Calculated properties

r2SCAN+rVV10 predicts that Na2Tl2P2Se6 (C2/m) has an average volume of sodium atoms by Bader partitioning of 11.0 Å³, an average volume of thallium atoms by Bader partitioning of 35.1 Å³, an average volume of phosphorus atoms by Bader partitioning of 14.8 Å³ and an average volume of selenium atoms by Bader partitioning of 35.7 Å³.

r2SCAN gives orthorhombic Ti-Ta-Nb compound TiTa₁₄Nb (Cmmm, orthorhombic) an ε″ (interband, 0.5 eV) of 59, an ε″ (interband, 0.75 eV) of 18, an ε″ (interband, 1 eV) of 12, an ε″ (interband, 1.25 eV) of 10, an ε″ (interband, 1.5 eV) of 8.4 and an ε″ (interband, 2 eV) of 6.2.

r2SCAN gives Sr2Pt4As3 (I-4m2) a DOS(EF) (with SOC) of 0.52 per eV per atom.

r2SCAN gives orthorhombic KPtGe₂ (potassium platinum germanide) (Cmcm, orthorhombic) a ħω_p of 4.10 eV, a vF,rms of 6.74 ×10⁵ m/s, a figure of merit ρ0λ of 20.8 ×10⁻¹⁶ Ω m², a minimum plasma frequency of 2.60 eV, a maximum plasma frequency of 5.02 eV and a figure of merit ρλ along the optimal transport axis of 14.2 ×10⁻¹⁶ Ω m².

r2SCAN+rVV10 predicts that rhombohedral NaBa₃US₆ (sodium barium uranium sulfide) (R3̄c, rhombohedral) has an average volume of sodium atoms by Bader partitioning of 9.9 Å³, an average volume of barium atoms by Bader partitioning of 27.0 Å³, an average volume of uranium atoms by Bader partitioning of 17.7 Å³ and an average volume of sulfur atoms by Bader partitioning of 32.9 Å³.

r2SCAN predicts that monoclinic Ba-Ag-Ga compound Ba₃AgGa (C2/m, monoclinic) has an average volume per atom of 44 A^3/atom.

r2SCAN+U+rVV10 gives tetragonal Rb₃MnCl₅ (rubidium manganese chloride) (I4/mcm, tetragonal) a ⟨μ_spin(Mn)⟩ including induced moments of 5 μ_B.

r2SCAN+rVV10 shifted to the HSE06 gap gives rhombohedral K₃Y₃USe₈ (potassium yttrium uranium selenide) (R3̄m, rhombohedral) a refractive index n (λ → ∞) of 2.15, an electronic part of the relative permittivity (εel) of 4.63, a real part of the complex refractive index at 589 nm of 2.25, an optical birefringence (λ → ∞) of 0.152, a refractive-index anisotropy at 589 nm of 0.200 and a direct optical absorption onset E_onset at 1 μm⁻¹ of 2.65 eV.